Computed values

RuOF₄* dissociation to RuF₄* + O* on Zn/Ru(0001) with 15.7 Zn atoms/nm², supercell area of 1.02 nm² by rev-vdW-DF2 (remark: this method missed its lab check on clean surfaces' barriers; the barrier may be far too high, as the path may not begin at the reactant's lowest pose; it binds differently on the clean surface) => difference in gas-referenced transition-state energy between the covered and clean surfaces (covered − clean) 2.19 eV